DFT results

non-crystalline SiO2 carrying 4.1 OH per nm² of surface, C atom (in a molecule with no bond to the surface; bonded to 3 H and C) of intact adsorbed EtI, surface coverage 0.69 nm⁻²; r2SCAN+rVV10 (remark: one small patch, and a learned potential made the glass; the surface is metastable, as it has a lower form); shortest C-H bond distance 1.09 Å; maximum bond distance r_max(C–H) 1.10 Å; bond length d(C-C) 1.50 Å; z − z(top heavy atom of the adsorbate-free surface) -1.2 Å